First-principles data

Be4SeTe3 (P-4m2) by MS1 => theoretical largest gap near E$_{F}$ 2.381 eV, theoretical ε(lowest unoccupied) − ε(highest occupied) 2.381 eV
Y5AuTe4 (yttrium gold telluride) (I4/m) by rMS-RPBEl => near-Fermi-level density of states (DOS, window half-width ≈ 0.2 eV) 0.347 states/eV per atom